{"formula": "In6P5As", "sg": "C222, no. 21", "case": "+2% equibiaxial strain in (001)", "xc": "DFT (PBEsol)", "longest distance from In to its first shell of neighbours [Å]": 2.627, "strain normal to the (001) plane [%]": -2.280}